## AgGa2Te4 (space group P-42m)
r2SCAN+rVV10 results
worst-axis ρ0λ: 91.4 ×10⁻¹⁶ Ω m²

## LaYCuSi₃ (space group Fmmm, no. 69)
DFT (r2SCAN) results
worst-axis ρ0λ: 35.0 ×10⁻¹⁶ Ω m²

## W₇Cr (space group R3̄m, no. 166)
DFT (r2SCAN) results
worst-axis ρ0λ: 10.5 ×10⁻¹⁶ Ω m²

## dhcp lanthanum
DFT (r2SCAN) results
worst-axis ρ0λ: 13.8 ×10⁻¹⁶ Ω m²

## Zr₂Te₃ (space group C2/m, no. 12)
r2SCAN+rVV10 results
worst-axis ρ0λ: 31.9 ×10⁻¹⁶ Ω m²

## MgRh₂Al₂ (space group P4/mbm, no. 127)
DFT (r2SCAN) results
worst-axis ρ0λ: 16.2 ×10⁻¹⁶ Ω m²

## RuIr3Ga4 (space group I4/mmm)
DFT (r2SCAN) results
worst-axis ρ0λ: 16.7 ×10⁻¹⁶ Ω m²

## ScFeC (space group Cmmm, no. 65)
DFT (r2SCAN) results
worst-axis ρ0λ: 48.6 ×10⁻¹⁶ Ω m²